{"formula": "amorphous GeSe", "case": "reaction Ge-Se + NH3 → Ge-NH2 + H-Se of one molecule with one Ge-Se bond, at one 2.43 Å bond picked for a low transition state, with the attacked Ge bonded to 2 Se and 2 Ge, and the leaving Se to 2 Ge at an angle of 94° to the bond, before the molecule comes", "xc": "r2SCAN+rVV10", "remark": "a learned potential made the glass", "Bader charge of the attacked Ge [e]": 0.51, "Bader charge of the leaving Se [e]": -0.52}